{"compound": "C₆H₇BrO₄", "space_group": "P1̄, triclinic", "method": "r2SCAN+rVV10", "energy above hull [meV/atom]": 231, "cohesive energy [eV/atom]": 4.68, "density [g/cm³]": 2.02}
{"compound": "C₆H₄F₂", "space_group": "P2₁/c, monoclinic", "method": "r2SCAN+rVV10", "distance to the next valence band [eV]": 0.29}